DFT results

At the r2SCAN meta-GGA level, Sr2IrPtIn4 (space group Amm2) (in the unit cell of Sr2CoIrIn4) (remark: without LO-TO splitting) shows a highest Γ-point phonon frequency of 164 cm-1.
According to r2SCAN meta-GGA, Zr3Zn (space group Pm-3m) has a cell length a of 4.343 Å, a mass per unit volume of 6.875 g/cm³ and a mean nearest-neighbour distance of 3.071 Å.
According to PET-MAD-S 1.6 (machine-learned potential), Mg2AlSn (space group I4/mmm) has a lowest zone-centre optic mode frequency (negative when imaginary) of 132.9 cm-1.
At the r2SCAN meta-GGA level, MgBeSe2 (space group P-4m2) shows a directionally averaged lattice thermal conductivity κL at room temperature of 24.68 W/(m·K), a lattice thermal conductivity κ⊥ (normal to c) at room temperature of 27.02 W/(m·K) and a directionally averaged lattice thermal conductivity at room temperature without isotope scattering of 27.22 W/(m·K).